{"formula": "Ba₂SrZr₃O₉", "sg": "P6₃/mmc, no. 194", "xc": "rigid-ion Morse (force field)", "remark": "doubtful: the cell and its end members may not have kept one structure", "energy of mixing ΔE_mix (reference states: BaZrO₃ and SrZrO₃, both in space group P63/mmc) [meV per atom]": 3.378}
{"formula": "BaSrZr2O6", "sg": "P-6m2", "xc": "optB86b-vdW", "remark": "doubtful: it includes the strain energy of another functional's geometry", "energy of mixing ΔE_mix (reference states: BaZrO₃ and SrZrO₃, both in space group P63/mmc) [meV per atom]": 3.875}